## ErOF (P4/nmm)
r²SCAN results
formation energy: -3.82 eV/atom

## Zr-Nb-Pt compound ZrNb2Pt (P4_2/mmc, No. 131)
rSCAN results
remark: doubtful: it includes the strain energy of another functional's geometry
formation energy: -0.50 eV/atom

## In4Al2As3Sb3 (P3m1)
AM05 results
formation energy: -0.15 eV/atom

## Cu2InAlSe4 (I-4)
GGA-PBEsol results
formation energy: -0.50 eV/atom

## B5P3NSb (R3m, No. 160)
DFT-LDA results
remark: doubtful: it includes the strain energy of another functional's geometry
formation energy: -0.05 eV/atom

## lanthanum platinum copper carbide (La2PtCuC) (P4/mmm, No. 123)
GGA-PBEsol results
formation energy: -0.31 eV/atom

## MgSiO3 (R32)
r2SCAN+D3(BJ)-ATM results
formation energy: -2.90 eV/atom
observed: MgSiO3 (enstatite, Pbca): formation enthalpy = -1545.6 kJ/mol (298 K, assessed for consistency with phase equilibria)

## BaSr2Pd6Sn3 (C2/m)
PET-MAD-S 1.6 (machine-learned potential) results
formation energy: -0.75 eV/atom